Task: estimate the MS2 result for α-CsCl (Pm-3m) (remark: doubtful).
Answer: hole effective mass (harmonic mean over directions) 1.533 mₑ

Q: What does LDA give for Na6Cl5Br (Cmmm)?
A: The hole effective mass (harmonic mean over directions) is 1.252 mₑ.

Task: estimate the rev-vdW-DF2 result for Cu1 H12 N2 O6 Pb1 (P-1) (remark: doubtful).
Answer: hole effective mass (harmonic mean over directions) 3.930 mₑ

Q: What does r2SCAN give for As1 O4 Sc1 (I-4) (at the lattice parameters of ScPO4) (remark: doubtful)?
A: The hole effective mass (harmonic mean over directions) is 3.605 mₑ.

Q: What does PBEsol give for SrHfO2 (R3m) (remark: doubtful)?
A: The hole effective mass (harmonic mean over directions) is 1.507 mₑ.

Q: What does LDA give for C5 Pb1 Si4 (R3m) ((0001)-plane biaxial strain: -1.2%) (remark: doubtful: the gap is so narrow that the bands may be inverted)?
A: The hole effective mass (harmonic mean over directions) is 0.621 mₑ.

Q: What does LDA give for ordered ScGa0.5Al0.5S3 (Cm)?
A: The hole effective mass (harmonic mean over directions) is 1.204 mₑ.

Task: estimate the r²SCAN+D3(BJ) result for ordered Hf0.75Zr0.25Se2 (C2/m) ((100)-plane biaxial strain: -1%).
Answer: hole effective mass (harmonic mean over directions) 0.264 mₑ, E_strain 2.464 meV per atom and mean biaxial stress (tension positive) -1.525 GPa

Task: estimate the PBEsol result for Al1 Ga1 O3 (Cm).
Answer: hole effective mass (harmonic mean over directions) 3.778 mₑ

Q: What does PBE+D3(BJ) give for ZnSnO2 (P4mm) (remark: doubtful)?
A: The hole effective mass (harmonic mean over directions) is 1.178 mₑ.

Q: What does PBEsol give for InScN2 (Cm) (remark: doubtful)?
A: The hole effective mass (harmonic mean over directions) is 2.049 mₑ.

Q: What does PBEsol give for fluorite HfO2?
A: The hole effective mass (harmonic mean over directions) is 0.706 mₑ.